Simulation summary

Q: What does r2SCAN+rVV10 give for CrSn3 (I4/mmm) (remark: doubtful: it includes the strain energy of another functional's geometry)?
A: The formation energy is 0.26 eV per atom.

Q: What does r2SCAN+rVV10 give for Y2IrCo3 (R-3m)?
A: The density of states within about 0.2 eV of the Fermi level is 0.677 states/eV per atom, the spin polarisation near the Fermi level is -68.45 % and the largest spin moment on one atom is 1.703 μB.

Q: What does r²SCAN give for LuPd3Au (P-1)?
A: The formation energy is -0.68 eV per atom.

Task: estimate the r²SCAN result for Sr2RuCuZn6 (C2/m).
Answer: lattice constant a 11.12 Å, lattice constant b 6.443 Å, lattice constant c 6.817 Å, density 5.922 g/cm³, mean distance to the nearest neighbour 2.558 Å and β of the conventional cell 122.8 °

Task: estimate the SevenNet-0 (machine-learned potential) result for Ta8Nb2VMo (I4/mmm).
Answer: lowest optical phonon at the zone centre (negative if imaginary) 49.29 cm⁻¹

Q: What does GGA-PBEsol give for Ti3Co3NiPtAl2 (Cm)?
A: The net magnetic moment is 0.08 μB per atom.

Q: What does PET-OMat-S (machine-learned potential) give for CrAs2 (Cmc21)?
A: The bulk modulus is 123 GPa.

Task: estimate the rev-vdW-DF2 result for rock salt HgS.
Answer: density of states within about 0.2 eV of the Fermi level 0.491 states/eV per atom, mean Fermi velocity 5.491 10⁵ m/s, shear modulus (Hill average) 19.76 GPa, Young's modulus (Hill average) 54.42 GPa, energy relative to the P3221 structure 111.3 meV/atom and Poisson's ratio (Hill average) 0.377

Task: estimate the PET-OMat-S (machine-learned potential) result for CsYCl2Br2 (R3m).
Answer: elastic constant C11 -7.41 GPa, elastic constant C12 59.03 GPa, elastic constant C13 14.32 GPa, elastic constant C33 28.63 GPa and elastic constant C44 11.56 GPa

Task: estimate the HISS result for Sc2Si3Ge (Pm).
Answer: density of states within about 0.2 eV of the Fermi level 0.291 states/eV per atom

Q: What does mBEEF give for La4Tl2O (I4/mmm)?
A: The density of states within about 0.2 eV of the Fermi level is 0.522 states/eV per atom.

Task: estimate the GGA-PBEsol result for Rh3Pt4 (Immm) (at 2 GPa).
Answer: density of states within about 0.2 eV of the Fermi level 1.729 states/eV per atom

Q: What does TM give for Sr4Sn3Si (Pmm2) (under uniaxial strain of -3% in the [001] direction)?
A: The density of states within about 0.2 eV of the Fermi level is 0.417 states/eV per atom.

Task: estimate the HSE06 result for Ga2Al2BAs5 (P1) (P1-type order, 53% pairs of dissimilar atoms).
Answer: density 4.627 g/cm³, mean distance to the nearest neighbour 2.308 Å, lattice constant a 6.718 Å, lattice constant b 7.727 Å and lattice constant c 8.767 Å

Q: What does BEEF-vdW give for Na3Ba3As2Bi (P-62m) (at 1.5 GPa)?
A: The volume is 31.6 Å³ per atom.

Task: estimate the GGA-PBEsol result for MgLa2Zn3 (P4/mmm) (remark: without LO-TO splitting).
Answer: highest zone-center phonon frequency 205 cm⁻¹

Task: estimate the r²SCAN result for Ba3Cu6SiGe2 (C2/m) ((001) in-plane biaxial strain of +1.5%).
Answer: lattice constant a 7.419 Å, lattice constant b 12.85 Å, lattice constant c 6.135 Å, density 5.999 g/cm³, mean distance to the nearest neighbour 2.637 Å and shortest distance from Ba to its first shell of neighbours 3.138 Å

Task: estimate the r²SCAN result for CuZrP2 (P4/nmm).
Answer: lattice constant a 3.597 Å, lattice constant c 9.318 Å, density 5.969 g/cm³, mean distance to the nearest neighbour 2.516 Å, shortest distance from Cu to its first shell of neighbours 2.407 Å and longest distance from Cu to its first shell of neighbours 2.544 Å

Task: estimate the r²SCAN result for TaPb2 (Fddd).
Answer: volume 24.2 Å³ per atom

Q: What does GGA-PBEsol give for VNbO4 (P-421m)?
A: The formation energy is -2.62 eV per atom.

Task: estimate the LDA (VWN) result for RhCu5 (Amm2).
Answer: density of states within about 0.2 eV of the Fermi level 0.614 states/eV per atom

Task: estimate the r²SCAN result for Sc2TlInSe4 (P2/m) (remark: doubtful).
Answer: mean electron effective mass 0.82 electron masses

Q: What does mTASK give for AlGaBr6 (Fm-3m)?
A: The density of states within about 0.2 eV of the Fermi level is 0.287 states/eV per atom.

Q: What does r²SCAN give for Ga3AlN3Sb (Pm)?
A: The volume is 15.7 Å³ per atom.